Calculated properties

| Crystal | Symmetry | Case | Method | Remark | Calculated smallest direct gap [eV] |
|---|---|---|---|---|---|
| monoclinic Al8Mo3 | C2/m, #12 | - | HSEsol | doubtful | 0.539 |
| InAl2PSb2 | P3m1 | (11-20) surface, 8.5 Å film | HISS | - | 1.921 |
| (110) monoclinic BiLa3NP surface | P2_1/m, #11 | 7.7 Å film | r2SCAN | - | 0.729 |
| InGaAs2 | - | (110) film, about 8 Å thick, with Sb for the outermost As | HISS+SOC | - | 1.589 |